First-principles data

Crystal	Symmetry	Functional	Volume [A^3/atom]
CaCuHfO₄	I4mm, no. 107	SevenNet-l3i5 (machine-learned potential)	11.8